DFT results

Zr$_{8}$N$_{7}$ (C2/m) / r²SCAN / mean atomic volume: 12.9 Å3/atom
strontium azide (Fddd) / PBE0 / total magnetic moment per atom: 0.00 Bohr magnetons per atom